Computed values

* SiB<sub>5</sub>C in Cm: DFT (r2SCAN) net spin moment 0.00 Bohr magnetons per atom
* Cr3ZnB in P-4m2, tetragonal: DFT (r2SCAN) net spin moment 0.00 Bohr magnetons per atom
* CuAl3O5 in P-3m1: DFT (r2SCAN) net spin moment 0.00 Bohr magnetons per atom
* La<sub>2</sub>Ni<sub>2</sub>Se<sub>5</sub> in P2<sub>1</sub>/c: r²SCAN+rVV10 net spin moment 0.00 Bohr magnetons per atom
* Bi<sub>2</sub>NiTcO<sub>6</sub> in R3: r²SCAN+rVV10 net spin moment 0.10 Bohr magnetons per atom
* LaCu<sub>3</sub>O<sub>6</sub> in P4<sub>2</sub>/nmc: DFT (r2SCAN) (remark: the magnetic order is undecided) net spin moment 0.10 Bohr magnetons per atom
* Nb<sub>2</sub>Ni<sub>3</sub>P<sub>4</sub> in P-62m: r²SCAN+rVV10 net spin moment 0.00 Bohr magnetons per atom
* Zr3PtB3 in Cmcm: DFT (r2SCAN) net spin moment 0.00 Bohr magnetons per atom
* Sc<sub>2</sub>MoMn<sub>6</sub> in I4<sub>1</sub>/amd: DFT (r2SCAN) net spin moment 0.00 Bohr magnetons per atom
* Ta<sub>3</sub>W in P4/nmm: DFT (r2SCAN) net spin moment 0.00 Bohr magnetons per atom
* Au<sub>2</sub>NbSbO<sub>6</sub> in C2/m: r²SCANh net spin moment 0.00 Bohr magnetons per atom
* LaPd<sub>6</sub>Si<sub>3</sub> in P42<sub>1</sub>2: DFT (r2SCAN) net spin moment 0.00 Bohr magnetons per atom
* V<sub>2</sub>CuSn in C2/m: DFT (r2SCAN) net spin moment 0.00 Bohr magnetons per atom
* Rh<sub>5</sub>As<sub>2</sub> in P4/mmm: r²SCAN+rVV10 net spin moment 0.00 Bohr magnetons per atom
* CaGe2As2 in P-1: DFT (r2SCAN) net spin moment 0.00 Bohr magnetons per atom
* Ni<sub>2</sub>AlZr<sub>2</sub>N<sub>5</sub> in P1: DFT (r2SCAN) net spin moment 0.10 Bohr magnetons per atom
* Li<sub>23</sub>PdTe<sub>12</sub> in Pmm2: DFT (r2SCAN) (remark: the magnetic order is undecided) net spin moment 0.01 Bohr magnetons per atom
* Al<sub>2</sub>MoTe<sub>4</sub> in Cmcm: r²SCAN+rVV10 net spin moment 0.00 Bohr magnetons per atom
* TiTa<sub>2</sub>O<sub>7</sub> in Cm: r²SCAN+rVV10 net spin moment 0.00 Bohr magnetons per atom
* FeRhO<sub>3</sub> in P6<sub>3</sub>/mmc: r²SCAN+U (remark: the magnetic order is undecided) net spin moment 0.33 Bohr magnetons per atom
* Pt<sub>3</sub>CTe in P-3: r²SCAN+rVV10 net spin moment 0.00 Bohr magnetons per atom
* NbWMn6 in P3m1, trigonal: DFT (r2SCAN) net spin moment 0.00 Bohr magnetons per atom
* LaCo4Ru in Cmmm: DFT (PBEsol) net spin moment 1.00 Bohr magnetons per atom
* Hg<sub>3</sub>As<sub>4</sub>O<sub>12</sub>Cl<sub>2</sub> in P-1: r²SCAN+rVV10 net spin moment 0.00 Bohr magnetons per atom
* MgSc2S4 in P2/m: DFT (r2SCAN) net spin moment 0.00 Bohr magnetons per atom
* MgGa<sub>2</sub>C<sub>2</sub> in P3: DFT (r2SCAN) net spin moment 0.00 Bohr magnetons per atom
* čejkaite (Na<sub>4</sub>UO<sub>2</sub>(CO<sub>3</sub>)<sub>3</sub>) in Cc: hybrid DFT (HSE06) net spin moment 0.00 Bohr magnetons per atom
* Co3Bi in P4/nmm: r²SCAN+rVV10 (remark: the magnetic order is undecided) net spin moment 1.29 Bohr magnetons per atom
* P2O2Te in Pna21: r²SCAN+rVV10 net spin moment 0.00 Bohr magnetons per atom
* ZrN<sub>2</sub>O<sub>5</sub> in P2: r²SCAN+rVV10 net spin moment 0.00 Bohr magnetons per atom
* V2MoS6 in P3m1: r²SCAN+rVV10 (remark: the magnetic order is undecided) net spin moment 0.20 Bohr magnetons per atom
* In<sub>3</sub>O<sub>5</sub> in P3: DFT (r2SCAN) (remark: the magnetic order is undecided) net spin moment 0.04 Bohr magnetons per atom